Calculated properties

Ga4Al4As7Sb (Pm, monoclinic) by PBE+D4 (remark: doubtful: it includes the strain energy of another functional's geometry) => E_f -0.33 eV/atom
MgSnTe2 (P4/mmm, tetragonal) by revPBE => E_f -0.51 eV/atom
tetragonal ZrOS by DFT-LDA => calculated lowest direct band-gap energy E_dir 0.595 eV
TiZr2HfSi4 (Pmm2, orthorhombic) by DFT (PBE) => E_f -0.51 eV/atom